Calculated properties

methylated amorphous SiO2 with 2.8 Si-CH3/nm² and 1.4 OH/nm² (model of SiOCH), reaction O-H* + MoO2Br2 → O-MoOBr2(OH)*, supercell area of 1.45 nm²
functional: r2SCAN+rVV10
remark: one patch of a glass that a learned potential made; the slab may have a lower form
H–O separation at the saddle point for the bond that forms: 1.19 Å
Mo–O separation at the saddle point for the bond that forms: 2.15 Å
dTS(O–H) of the bond cleaved in the reaction: 1.23 Å
TS imaginary frequency (lower bound): 1224 cm-1